Task: estimate the r2SCAN+rVV10 result for the reaction BCl3(g) + H* → BCl2* + HCl(g) (exchange with a surface group; the two bonds swap partners) at a surface Si atom on H/Si(111) (cell area 1.15 nm²).
Answer: newly formed B–Si bond distance in the final state 2.02 angstrom